When As2Kr (P63/mmc) is calculated with r2SCAN+D4, the electron DOS mass is 1.91 m0, the minimum interband spacing to the next-higher band over near-edge electron states is 0.00 eV, the electron effective mass in the lightest direction is 0.24 m0, the maximum directional electron effective mass is 2.88 m0, the interband spacing to the next-higher band at the electron band edge is 0.11 eV and the DOS effective mass md* for holes is 5.77 m0. When Ga2GeTe (I-42d) is calculated with r2SCAN+rVV10, the electron DOS mass is 0.05 m0, the electron effective mass in the lightest direction is 0.05 m0, the maximum directional electron effective mass is 0.06 m0, the interband spacing to the next-higher band at the electron band edge is 0.53 eV, the DOS effective mass md* for holes is 0.84 m0 and the smallest principal effective mass of holes is 0.29 m0. We ran r2SCAN meta-GGA on Ba8HfSn7O24 (R-3m) and found that its electron DOS mass is 0.28 m0, its electron effective mass in the lightest direction is 0.23 m0, its maximum directional electron effective mass is 0.49 m0, its interband spacing to the next-higher band at the electron band edge is 1.17 eV, its DOS effective mass md* for holes is 6.43 m0 and its smallest principal effective mass of holes is 2.12 m0. When TlLuO2 (R-3m) is calculated with r2SCAN meta-GGA, the electron DOS mass is 1.75 m0, the electron effective mass in the lightest direction is 0.39 m0, the maximum directional electron effective mass is 2.58 m0, the interband spacing to the next-higher band at the electron band edge is 3.56 eV, the DOS effective mass md* for holes is 1.12 m0 and the smallest principal effective mass of holes is 0.32 m0.